Simulation summary

crystal & space group & system & method & remark & isotropic ¹⁷⁷Hf hyperfine coupling a [MHz] & axial ¹⁷⁷Hf hyperfine coupling b (A∥ = a + 2b) [MHz] \\
\hline
monoclinic HfO2 & P21/c & Y on Hf's site next to Y on Hf's site, charge -1, spin 1/2, about C1 symmetry, nucleus: Hf with 7 O at 2.05 to 2.21 Å, 2.09 Å from the atom with the most spin & DD-PBE0 on HSE06 geometries & a lower, rearranged state exists; the isotropic part lacks core polarization & -21.4 & -0.77 \\